adsorbed Bi monomer at a type-B step (triangular microfacet) on Ru(0001) / transition-state theory on RPBE with PBEsol's prefactor (remark: the same calculation in r2SCAN+rVV10 missed its lab check on barriers) / rate per path of hopping on the terrace (25 °C) 2.4e+09 s⁻¹ / rate per path of hopping on the terrace (100 °C) 8.3e+09 s⁻¹ / rate per path of hopping on the terrace (250 °C) 3.4e+10 s⁻¹
one Ag adatom at the A step of Al(111), the step with a square microfacet / transition-state theory on r²SCAN+rVV10 (remark: this method missed its lab check on barriers; only a scale, as the barrier is under 3 kT) / rate per path of hopping on the terrace (100 °C) 8e+10 s⁻¹ / rate per path of hopping on the terrace (250 °C) 1.8e+11 s⁻¹ / rate per path of hopping on the terrace (400 °C) 2.8e+11 s⁻¹